Computed values

With r²SCAN+rVV10, we obtain for Bi(0001) bonded to MoN-terminated MoN(11−20) a work of adhesion (capped at twice the metal surface energy) of 0.47 J m-2 and a contact angle of 0 degrees.